Calculated properties

With r2SCAN+SOC, we obtain for a (010) slab of TaWMo2 (space group No. 71) (4.5 Å film) an electronic DOS in a window of about ±0.2 eV centered on the Fermi energy of 1.228 states/eV per atom.

With LDA, we obtain for a (100) slab of rammelsbergite (nickel diarsenide) (space group No. 58) (4.7 Å film) a WF of 5.05 eV.